Simulation summary

Task: estimate the DFT (PBEsol) result for GaN4Sc2Y (I4/mmm, no. 139).
Answer: bulk modulus 195 GPa